We ran WC on Mo₂Ta₈TiHf (space group P1̄) (remark: doubtful: it includes the strain energy of another functional's geometry) and found that its ΔE_mix vs. C2/m TiTa₄Mo and C2/m HfTa₄Mo is 4.457 meV per atom.